DFT results

Compound, System, Functional, Remark, Result
amorphous Si₀.₄₆Ge₀.₂₉Al₀.₁₃B₀.₁₂Ox, -, r2SCAN meta-GGA, a learned potential made the glass, static k value 4.917
amorphous Si69P16B15 oxide, -, r2SCAN+rVV10, a learned potential made the glass; the cells have voids; this method failed its lab check; its conductivities tend to be low, harmonic (Allen-Feldman) thermal conductivity at 600 K 0.964 W/m·K
amorphous Nb2O5, W on Nb's site, HSE06 hybrid DFT, this method missed its lab check; a learned potential made the glass; only 2 of 6 sites gave a value, "standard deviation over sites of the vertical charge transition level above the VBM, charge -1 to 0 0.18 eV"
amorphous Hf₀.₅₃Al₀.₃₆Sr₀.₁₁Ox, -, r2SCAN+rVV10, a learned potential made the glass, mass density 6.909 g/cm³; E 123.595 GPa; average coordination number of the cations 5.753; average bond distance 2.094 angstrom; energy of formation -3.530 eV per atom